Calculated properties

r2SCAN run on cubic CMg2Sc6 in Fm-3m, #225 finished: mass per unit volume = 2.776 g/cm3, nearest-neighbor distance averaged over all atoms = 2.482 Å, lattice parameter a = 9.247 Å, average distance from the C site to its 6 nearest neighbors = 2.257 Å
r2SCAN run on monoclinic Ge2PbSi in C2/m, #12 finished: mass per unit volume = 6.057 g/cm3, nearest-neighbor distance averaged over all atoms = 2.484 Å, lattice parameter a = 13.98 Å, unit-cell parameter b = 4.146 Å, lattice parameter c = 7.300 Å, ∠(a, c) of the conventional cell = 99.51 °
r2SCAN run on rhombohedral MgSrTe2 in R-3m, #166 finished: mass per unit volume = 4.806 g/cm3, nearest-neighbor distance averaged over all atoms = 3.103 Å, lattice parameter a = 4.464 Å, lattice parameter c = 22.05 Å, average distance from the Sr site to its 6 nearest neighbors = 3.307 Å
r²SCAN+rVV10 run on hexagonal Mo2ReSe2Te4 in P-6m2, #187 finished: mass per unit volume = 7.743 g/cm3, nearest-neighbor distance averaged over all atoms = 2.649 Å, lattice parameter a = 3.498 Å, lattice parameter c = 21.18 Å, average distance from the Re site to its 6 nearest neighbors = 2.522 Å
r2SCAN run on triclinic AlBa2Ga3O8 in P1, #1 finished: mass per unit volume = 4.873 g/cm3, nearest-neighbor distance averaged over all atoms = 1.928 Å, lattice parameter a = 5.286 Å, unit-cell parameter b = 5.321 Å, lattice parameter c = 8.878 Å, average distance from Al to its 4 nearest neighbors = 1.758 Å
r2SCAN run on tetragonal CuHfZn6 in P4/mmm, #123 finished: mass per unit volume = 9.059 g/cm3, nearest-neighbor distance averaged over all atoms = 2.633 Å, lattice parameter a = 4.106 Å, lattice parameter c = 6.897 Å, average distance from the Hf site to its 12 nearest neighbors = 2.825 Å
r2SCAN run on monoclinic SeSn3Te2 in C2/c, #15 finished: mass per unit volume = 6.240 g/cm3, nearest-neighbor distance averaged over all atoms = 3.058 Å, lattice parameter a = 7.633 Å, unit-cell parameter b = 13.33 Å, lattice parameter c = 7.666 Å, ∠(a, c) of the conventional cell = 109.6 °
HSE06 run on cubic Ag3Te4V in P-43m, #215, -2% biaxial strain in the (110) plane finished: mass per unit volume = 5.480 g/cm3, nearest-neighbor distance averaged over all atoms = 2.633 Å, shortest Ag–neighbor distance in the first coordination shell = 2.721 Å, d_max from Ag to its first coordination shell = 2.737 Å, relative change in the (110) interplanar spacing = 1.905 %